Calculated properties

polar orthorhombic (Pca21) ZrO2 with Fe on 6.25% of the cation sites and compensating vacancies on 1.56% of the O sites, stress-free, one quasi-random Zr30Fe2O63 cell, uniform polarization reversal with the polar and spacer layers swapping roles; r²SCAN+rVV10; average relative displacement of anions and cations on polarization reversal: 0.516 Å; path-averaged Z* per anion: -1.97 e
ZrO2 in the polar orthorhombic Pca2_1 structure with La replacing 3.12% and Ga replacing 3.12% of the cations, charge-balanced by vacancies on 1.56% of the O sites, zero external stress, single Zr30LaGaO63 SQS cell, concerted ferroelectric switching via tetragonal geometry; r²SCAN+rVV10; average relative displacement of anions and cations on polarization reversal: 0.520 Å; path-averaged Z* per anion: -1.97 e
Al/F co-substituted polar orthorhombic Hf0.5Zr0.5O2, Al at 12.5% of the cation sublattice and F at 6.25% of the anion sublattice, zero external stress, single Hf14Zr14Al4O60F4 SQS cell, concerted ferroelectric switching via tetragonal geometry; r²SCAN+rVV10 (remark: a more distorted form of the stress-free polar phase is lower; the tetragonal structure is distorted); average relative displacement of anions and cations on polarization reversal: 0.403 Å; path-averaged Z* per anion: -1.87 e
Pca2₁ HfO2 with 6.25% Cd on cation sites, compensated by vacancies on 3.12% of O sites, fully relaxed at zero stress, one Hf30Cd2O62 special quasirandom structure, uniform switching path that exchanges the polar and spacer layers; r²SCAN+rVV10; average relative displacement of anions and cations on polarization reversal: 0.539 Å; path-averaged Z* per anion: -1.95 e
polar orthorhombic (Pca21) HfO2 with Ba on 3.12% of the cation sites and compensating vacancies on 1.56% of the O sites, (001) film at +1% biaxial strain, one quasi-random Hf31BaO63 cell, uniform polarization reversal through the tetragonal structure; r²SCAN+rVV10 (remark: the tetragonal structure is no minimum here, so the path may pass by others); average relative displacement of anions and cations on polarization reversal: 0.510 Å; path-averaged Z* per anion: -1.91 e
polar Pca2₁ ZrO2 with cation-site fractions of 3.12% Sc and 3.12% Nb, fully relaxed, one Zr30ScNbO64 SQS, uniform shift-across (SA) switching path through Pbcm, O passing through the cation planes; r²SCAN+rVV10; average relative displacement of anions and cations on polarization reversal: 0.696 Å; path-averaged Z* per anion: -2.02 e
Pca2₁ ZrO2 with 12.5% Sc on cation sites, compensated by vacancies on 3.12% of O sites, zero external stress, single Zr28Sc4O62 SQS cell, concerted ferroelectric switching via tetragonal geometry; r²SCAN+rVV10 (remark: the polar phase is strongly distorted); average relative displacement of anions and cations on polarization reversal: 0.434 Å; path-averaged Z* per anion: -1.98 e
polar orthorhombic HfO2 with Ti substituting for 6.25% of the cations, (111)-oriented film at +2% epitaxial strain, biaxial, one Hf30Ti2O64 special quasirandom structure, uniform switching through the Pbcm phase, oxygen ions passing through the cation planes; r²SCAN+rVV10; average relative displacement of anions and cations on polarization reversal: 0.757 Å; path-averaged Z* per anion: -2.05 e
Pca2_1 HfO2:W with 6.25% W and 3.12% charge-compensating vacancies, both on the cation sublattice, fully relaxed at zero stress, one Hf29W2O64 special quasirandom structure, uniform switching path that exchanges the polar and spacer layers; r²SCAN+rVV10; average relative displacement of anions and cations on polarization reversal: 0.588 Å; path-averaged Z* per anion: -1.96 e
wz-GaN with a cation-site Yb concentration of 16.7%, cell relaxed to zero stress, single Ga40Yb8N48 SQS, all units switched together via the layered hexagonal phase; r²SCAN+rVV10; average relative displacement of anions and cations on polarization reversal: 1.237 Å; path-averaged Z* per anion: -2.99 e
orthorhombic Pca2₁ Hf0.5Zr0.5O2, uniform switching with polar-spacer interchange, (111) film, ε_biax = 0%, one quasirandom Hf16Zr16O64 cell; r²SCAN+rVV10; average relative displacement of anions and cations on polarization reversal: 0.574 Å; path-averaged Z* per anion: -1.96 e
HfO2 in the polar orthorhombic Pca2_1 structure with Al replacing 6.25% and Ce replacing 3.12% of the cations, charge-balanced by vacancies on 1.56% of the O sites, zero external stress, single Hf29Al2CeO63 SQS cell, concerted ferroelectric switching via tetragonal geometry; r²SCAN+rVV10 (remark: the tetragonal structure is distorted); average relative displacement of anions and cations on polarization reversal: 0.498 Å; path-averaged Z* per anion: -1.93 e
wurtzite GaN alloyed with Mg and Hf at 8.33% and 8.33% of the cation sites, respectively, cell relaxed to zero stress, single Ga40Mg4Hf4N48 SQS, all units switched together via the layered hexagonal phase; r²SCAN+rVV10; average relative displacement of anions and cations on polarization reversal: 1.238 Å; path-averaged Z* per anion: -2.99 e
Pca2₁ Hf0.5Zr0.5O2 with 6.25% Ga on cation sites, compensated by vacancies on 1.56% of O sites, uniform switching with polar-spacer interchange, (001) film, ε_biax = -2%, one quasirandom Hf15Zr15Ga2O63 cell; r²SCAN+rVV10; average relative displacement of anions and cations on polarization reversal: 0.520 Å; path-averaged Z* per anion: -2.03 e
polar orthorhombic HfO2 with Si substituting for 6.25% of the cations, biaxially strained (+1%) (001) film, single Hf30Si2O64 SQS, coherent polarization reversal through the tetragonal structure; r²SCAN+rVV10 (remark: the polar phase is strongly distorted; the tetragonal structure is distorted); average relative displacement of anions and cations on polarization reversal: 0.398 Å; path-averaged Z* per anion: -1.88 e
wz-GaN with a cation-site Lu concentration of 4.17%, cell relaxed to zero stress, single Ga46Lu2N48 SQS, all units switched together via the layered hexagonal phase; r²SCAN+rVV10; average relative displacement of anions and cations on polarization reversal: 1.273 Å; path-averaged Z* per anion: -2.97 e